Calculated properties

* LiSb(CO₃)₂ in #148, gap: HSE06, wavelength: 589, thickness: 500: r2SCAN with spin-orbit coupling, by independent particles and with the shift to HSE06's gap, at 589 nm refractive index at 589 nm, if that lies below the direct gap with spin-orbit coupling 2.06, birefringence at 589 nm, if that lies below the direct gap with spin-orbit coupling 0.299